Calculated properties

Task: estimate the DFT (r2SCAN) result for Ca1 F6 Hg1 Pb1 (space group P3m1, trigonal).
Answer: electronic contribution to the dielectric constant 2.94, lowest optical phonon frequency at Γ 50 cm⁻¹, frequency of the highest optical mode at the Γ point (LO–TO splitting included) 434 cm⁻¹ and Pekar factor 1/ε∞ − 1/ε_0 0.266

Task: estimate the r²SCAN+rVV10 result for As3 Ca4 K1 (space group P4/mmm, tetragonal).
Answer: magnetic moment 0.00 μB per atom

Q: What does hybrid DFT (HSE06) give for Ca1 Li2 O4 Si1 (space group Pmc21, orthorhombic)?
A: The calculated band gap is 7.02 eV.

Q: What does DFT (r2SCAN) give for Bi1 Br2 O2 Y1 (space group R3m, rhombohedral)?
A: The maximum zone-center phonon frequency without the nonanalytic correction is 490 cm⁻¹, the Raman shift of the most intense peak is 111 cm⁻¹, the scattering efficiency S of the strongest band at Raman shifts above 50 cm⁻¹ is 719.3 10⁻⁹ per cm and steradian, the total Raman scattering efficiency above 50 cm⁻¹ (excluding LO modes) is 1375.2 10⁻⁹ per cm and steradian and the area of the strongest Raman peak normalized to the total area above 50 cm⁻¹ (LO phonons omitted) is 52 %.

Q: What does r²SCAN+rVV10 give for LuAuTe2 (space group P-421m) (remark: without LO-TO splitting)?
A: The highest optical phonon frequency at Γ is 160 cm⁻¹.

Q: What does DFT (r2SCAN) give for Cd1 La1 Tl1 (space group P63mc, hexagonal)?
A: The calculated band gap is 0.00 eV.

Task: estimate the Boltzmann equation in r²SCAN result for Cs1 O2 Sc1 (space group Pna21, orthorhombic) (temperature: 300).
Answer: directionally averaged lattice contribution to the thermal conductivity at room temperature (DFT, r2SCAN) 1.21 W/m·K, smallest eigenvalue of the κL tensor at room temperature (r2SCAN-BTE) 1.14 W/m·K, ratio of κL in the most conductive direction to that in the least conductive at room temperature (Boltzmann transport, r²SCAN) 1.12, average relative linewidth ⟨Γ/ω⟩ at room temperature from the r2SCAN phonon Boltzmann equation 7.5 % and fractional contribution of intermode tunnelling to κph at room temperature from the phonon Boltzmann equation in r2SCAN 42 %

Q: What does DFT (r2SCAN) give for Al2 C3 Pa1 Y1 (space group Pmn21, orthorhombic)?
A: The calculated minimum vertical gap between the valence and conduction bands is 0.55 eV.

Task: estimate the hybrid DFT (HSE06) result for B1 Be2 Cu1 S4 (space group I-42m, tetragonal).
Answer: calculated band gap 3.43 eV

Task: estimate the hybrid DFT (HSE06) result for Zn2(HPO3)2·5H2O (space group P-1).
Answer: calculated band gap 7.07 eV

Task: estimate the DFT (r2SCAN) result for Li4PaAgSi3 (space group Pmm2).
Answer: V/N 16.1 Å3/atom

Q: What does r²SCAN, of the electrons alone, at long wavelengths give for Ga1 In1 Se4 Zn1 (space group I-4, tetragonal)?
A: The double refraction is 0.030 and the refractive index (RI) is 2.628.

Task: estimate the a calculation of effective masses (r²SCAN on HSE06's structure, without spin-orbit coupling) result for Cd3 O5 Si1 (space group P-43m, cubic).
Answer: effective hole mass mh* along the direction of smallest mass 1.53 m_e, effective hole mass mh* along the direction of largest mass 1.53 m_e, energy separation between the highest and second-highest valence bands at the VBM k-point 0.00 eV, smallest splitting between the lowest and next conduction bands near the conduction band minimum 5.00 eV and closest approach in energy of the top valence band to the next lower band around the VBM 0.00 eV

Task: estimate the r²SCAN+D4 result for GeClF (space group P21/c).
Answer: ΔHf -1.56 eV/atom

Task: estimate the DFT (r2SCAN) result for L12 NbRu3.
Answer: magnetic moment 0.00 μB per atom

Measurements on CoF2 (tetragonal, P42/mnm) find a formation enthalpy of -671.5 kJ/mol, or -2.32 eV/atom (298 K).
Task: estimate the hybrid DFT (HSE06) result for CoF2 (space group Fm-3m).
Answer: ΔHf -2.45 eV/atom